Computed values

Task: estimate the DFT-HSE06 result for ScSb₂S₄Br [C2/m].
Answer: density 4.086 g cm⁻³, mean distance to the closest neighbouring atom 2.642 Å, cell length a 12.83 Å, b-axis lattice constant 3.730 Å, lattice constant c 9.773 Å and β (conventional cell) 120.3 deg

Q: What does DFT (LDA) give for CdCu₂SiS₂Te₂ [C2]?
A: The formation energy from the elements is -0.35 eV/atom.